First-principles data

compound & system & method & remark & average bond length for the stretching mode [angstrom] \\
\hline
α-cristobalite SiO2(101) with a single-silanol density of 4.9 nm⁻² & band of the O-H stretch of OH bonded to Si (the lower in wavenumber of 2 such; one mode per cell) at the reacting site after the step Hf-O-H* + HfCl4 → Hf-O-HfCl3* + HCl (earlier: HfCl4 binds at O-H and loses Cl as HCl, then H2O replaces the grafted group's Cl with OH, releasing HCl (three times)), supercell cross-section 1.6 nm² & PBEsol & the product may have lower forms & 0.979 \\